Simulation summary

According to DFT-r2SCAN, BaZnZr2N4 (space group Cmcm) has a shear modulus of 83.1 GPa, a modulus of elasticity of 213 GPa, a ν of 0.28, a mass density of 6.59 g cm⁻³, a bulk modulus of 162 GPa and an elastic anisotropy index Aᵁ of 1.3. At the r2SCAN+U level, La2NiO4 (space group I4/mmm) shows a shear modulus of 78.4 GPa, a modulus of elasticity of 202 GPa, a ν of 0.29, a mass density of 7.04 g cm⁻³, a bulk modulus of 159 GPa and an elastic anisotropy index Aᵁ of 0.28. In the lab, La2NiO4 (Fmmm) shows a density of 7.02 g/cm³ (powder, 298 K, from literature cell parameters, X-ray density). According to DFT-r2SCAN, Sc2Ir3Al (space group Cmmm) has a shear modulus of 101 GPa, a modulus of elasticity of 260 GPa, a ν of 0.28, a mass density of 12.4 g cm⁻³, a bulk modulus of 200 GPa and an elastic anisotropy index Aᵁ of 0.05. At the DFT-r2SCAN level, ZrPtGa (space group #189) shows a shear modulus of 76.6 GPa, a modulus of elasticity of 200 GPa, a ν of 0.30, a mass density of 11.2 g cm⁻³, a bulk modulus of 170 GPa and an elastic anisotropy index Aᵁ of 0.26. At the DFT-r2SCAN level, VNi4P16 (space group #15) shows a shear modulus of 94.3 GPa, a modulus of elasticity of 228 GPa, a ν of 0.21, a mass density of 4.33 g cm⁻³, a bulk modulus of 130 GPa and an elastic anisotropy index Aᵁ of 0.06. At the r2SCAN+rVV10 level, La2Fe3 (space group #164) shows a shear modulus of 16.8 GPa, a modulus of elasticity of 43.2 GPa, a ν of 0.28, a mass density of 6.48 g cm⁻³, a bulk modulus of 18.2 GPa and an elastic anisotropy index Aᵁ of 3.4. At the DFT-r2SCAN level, LaYRh4Si4 (space group #123) shows a shear modulus of 87.4 GPa, a modulus of elasticity of 218 GPa, a ν of 0.24, a mass density of 7.37 g cm⁻³, a bulk modulus of 139 GPa and an elastic anisotropy index Aᵁ of 0.46. According to r2SCAN+rVV10, NaSnP (space group #186) has a shear modulus of 22.9 GPa, a modulus of elasticity of 56.7 GPa, a ν of 0.24, a mass density of 3.80 g cm⁻³, a bulk modulus of 33.8 GPa and an elastic anisotropy index Aᵁ of 0.89.